Formula	Symmetry	System	Method	Remark	Result	expt.
YGaF6	Fm-3m	(001) surface, 4.1 Å film	r2SCAN	-	EA 3.35 eV	-
Al7PSb6	No. 119	neutral V_Al center (site 1 of 4), 28-atom cell, from the pure elements	optB88-vdW	doubtful: it includes the strain energy of another functional's geometry	E_f 2.16 eV	-
FeCo4	No. 164	(10-11) surface plane, 8.5 Å film	BEEF-vdW	-	E_vac − EF 4.80 eV	-
beta-cristobalite SiO2	I-42d	Ir substituting for Si, 1 in 16	PBEsol	-	total spin magnetic moment of the cell 3 Bohr magnetons	-
AgSeO3	No. 11	freestanding sheet, 2 layers	vdW-DF2	-	E_vac − EF 6.26 eV	-
MgHgZnS3	C2	Bi substituting for Hg, 1 in 5	PBEsol	doubtful: it relaxed to a cell whose proportions differ from the given one's by over 8%	energy of substitution 1.53 eV	-
In4N2PAs	No. 8	-	r2SCAN	-	average DOS within approximately ±0.4 eV of the Fermi level 0.090 states/eV per atom	-
rhodium(III) bromide	-	S_Br center in a sheet, 1 in 24	r2SCAN+D3(BJ)-ATM	-	total spin magnetic moment of the cell 1 Bohr magnetons; maximum atom-resolved spin moment 0.443 Bohr magnetons	-
Nb2TiVS6O2	No. 12	-	PBEsol	-	total magnetic moment per atom 0.14 Bohr magnetons per atom	-
ZnPSeS2	-	freestanding sheet	SCAN	-	EA 3.75 eV	-
ScZr2In3	No. 65	(010) surface plane, 13.3 Å film	PBEsol	-	E_vac − EF 3.99 eV	-
TiMo	Pmmn	-	r2SCAN+SOC	-	average DOS within approximately ±0.4 eV of the Fermi level 0.950 states/eV per atom	-
ordered Ge0.2Si0.8	No. 119	-	r2SCAN	-	unit-cell edge length a 3.878 Å; unit-cell edge length c 27.36 Å	-
PtSCl2	P-1	-	rev-vdW-DF2	-	bulk modulus B 21 GPa	-
Ag2PtF6	No. 148	Zn_Ag center, 1 in 8	r2SCAN	-	unit-cell edge length a 5.927 Å; unit-cell edge length c 12.49 Å; mean dopant–neighbour distance over the 6 closest atoms 2.070 Å; relative change in mean atomic volume 0.049 %	-
Sb2SeTe2	No. 2	neutral Sb_Te center (site 1 of 3), 30-atom cell, from the pure elements	rVV10	-	E_f 0.82 eV	-
Zr2CSi	No. 31	-	PET-OMat-S (machine-learned potential)	doubtful: it relaxed to a cell whose proportions differ from the given one's by over 8%	cell volume per atom 16.7 Å^3/atom	-
Cr4Fe	No. 12	(100) surface plane, 11.5 Å film	TM	doubtful: it includes the strain energy of another functional's geometry	γ_surf 4.29 J/m^2	-
VRu2Ga	No. 225	(110) surface plane, 4.2 Å film	optB88-vdW	doubtful: it includes the strain energy of another functional's geometry	γ_surf 2.30 J/m^2	-
CaSc2Pt3	No. 123	Y_Ca center, 1 in 4	PBEsol	-	energy of substitution -0.50 eV	-
Pd2B	No. 58	(001) surface plane, 7.8 Å film	r2SCAN+SOC	-	E_vac − EF 4.96 eV	-
Ti3Ir2Ge3	P-62m	(10-10) surface, 12.2 Å film	MACE-MPA-0 (machine-learned potential)	-	γ_surf 1.96 J/m^2	-
ordered Ta0.5Nb0.5As0.5P0.5	No. 9	Ge_As center (site 1 of 2), 1 in 8	HSE06	-	energy of substitution 1.13 eV	-
Ta3W5	No. 123	(110) surface plane, 4.5 Å film	PBEsol	-	E_vac − EF 4.72 eV	-
BaCaZnIn	No. 216	Zr_Ca center, 1 in 8	rev-vdW-DF2	doubtful: it includes the strain energy of another functional's geometry	energy of substitution 1.37 eV	-
wurtzite cadmium selenide	No. 186	Cu_Cd center, 1 in 18	PBEsol+D3(BJ)	doubtful: it includes the strain energy of another functional's geometry	energy of substitution 1.79 eV	-
Ga4Al3N5P2	No. 8	neutral V_Ga center (site 2 of 4), 28-atom cell	HSE06	doubtful: the moment doesn't fit the electron count, so bands are partly filled on this k-mesh	computed energy of the lowest unoccupied state relative to the highest occupied state 0.000 eV; total spin magnetic moment of the cell 2 Bohr magnetons; maximum atom-resolved spin moment 0.549 Bohr magnetons	-
MnGeTe3	No. 148	-	HSE06	-	total magnetic moment per atom 0.80 Bohr magnetons per atom	-
24R-silicon carbide	No. 160	Re_Si center (site 6 of 8), 4.17% Re	MVS	doubtful: the moment doesn't fit the electron count, so bands are partly filled on this k-mesh	computed largest energy gap near the Fermi level 0.563 eV; computed energy of the lowest unoccupied state relative to the highest occupied state 0.000 eV	undoped SiC (24R, R3m): band gap 2.73 eV
La2CoIr3	No. 166	-	rMS-RPBEl	-	average DOS within approximately ±0.4 eV of the Fermi level 0.944 states/eV per atom	-
NbCr7	No. 12	-	HSE06	-	cell volume per atom 11.9 Å^3/atom	-
Ag5AuIn4Sb4	No. 2	-	SevenNet-l3i5 (machine-learned potential)	-	Debye temperature (elastic) 121.2 K	-